First-principles data

* MgRh2 (10-10) in P63/mmc, 8.8 Å film: r2SCAN+rVV10 work function 4.21 eV
* Zr3RhCo2Ga3, (10-10)-oriented film, about 12 Å thick (on the ordered crystal's own axes): HSE06 work function 4.00 eV
* La5Se4S (110) in I4/mmm, 12.0 Å film: HSE06 work function 2.29 eV
* Ru4PdSi5 (101) in P4/mmm, 11.4 Å film: mBEEF work function 4.80 eV
* CoV in Pm-3m, (110) surface, 8.1 Å film: N12 work function 4.24 eV
* W2GeSi3 (001) in P21/m, 7.9 Å film: HSE06 work function 4.84 eV
* Ti5Ru4Al (110) in P4/mmm, 4.3 Å film: PBEsol work function 4.35 eV
* Ni6In2N (111) in Fm-3m, 13.0 Å film: LDA work function 4.89 eV
* LaSb, (110) film, about 15 Å thick: PBEsol+SOC (remark: doubtful) work function 3.56 eV
* Sc8Te (10-10) in P-62m, 7.2 Å film: PBEsol work function 3.43 eV
* PdZrAs2 (100) in P4/nmm, 13.5 Å film: r2SCAN+SOC work function 4.55 eV
* Mg4LaIr2 (100) in P42/mnm, 8.4 Å film: HSE06 work function 3.62 eV